Calculated properties

L12 ScAl3 (Pm-3m) | r2SCAN | product of λ and the phonons' mean square energy in r2SCAN, with any correction for spin-orbit coupling: 206 meV² | logarithmic mean energy of the phonons that couple in r2SCAN, with any correction for spin-orbit coupling: 29.6 meV
ZrPtSn (F-43m) | r2SCAN | bulk modulus: 146 GPa